According to LDA, orthorhombic ordered Hf$_{0.5}$Ti$_{0.5}$N (space group Pmmn) (-3% biaxial strain in the (001) plane) has a density of states within about 0.2 eV of the Fermi energy of 0.353 states/eV per atom. At the RPBE level, TaNbN2 (space group C2/m) (+4.5% shear strain between [001] and [010]) shows a density of states within about 0.2 eV of the Fermi energy of 0.327 states/eV per atom. According to r2SCAN+D3(BJ), α-AuO$_{2}$F$_{6}$ (+4.5% biaxial strain in the (001) plane) (remark: doubtful: the average over energy may be far from the value at the Fermi level itself, and can even change the other way) has a density of states within about 0.2 eV of the Fermi energy of 0.712 states/eV per atom. At the PBE+D3(BJ) level, trigonal LaAl$_{2}$Zn$_{2}$ (space group P$\bar{3}$m1) shows a density of states within about 0.2 eV of the Fermi energy of 0.743 states/eV per atom.